{"formula": "CdIn4As4Se", "sg": "R3m, no. 160", "case": "As-site C, position 3a, x/a = 0, y/b = 0, z/c = 0.25", "xc": "DD-RSH-CAM", "(0/-) acceptor level above the valence band [eV]": 0.04, "(0/-) acceptor level below the conduction band [eV]": 0.49}
{"formula": "o-HfO2", "sg": "Pca21, no. 29", "case": "Hf-site Ta next to Hf-site Mg", "xc": "PBE0", "remark": "some electrons of Mg_Hf–Ta_Hf(-5) may be the host's own; Mg_Hf–Ta_Hf(-5) may not be converged; some electrons of Mg_Hf–Ta_Hf(-6) may be the host's own; Mg_Hf–Ta_Hf(-6) may not be converged", "(5-/6-) transition level above the valence band [eV]": 6.32}
{"formula": "Y2ZnO4", "sg": "C2/m, no. 12", "case": "O-site Cl, Wyckoff position 4i (0.3, 0, 0.93)", "xc": "r2SCAN with HSE06 band edges", "(+/-) transition level above the valence band [eV]": 2.81, "(+/-) transition level below the conduction band [eV]": 1.82}
{"formula": "Zn2SnSiAs4", "sg": "I-4, no. 82", "case": "Si-site P", "xc": "DFT-HSE06", "(+/0) donor level above the valence band [eV]": 1.29, "(+/0) donor level below the conduction band [eV]": 0.08}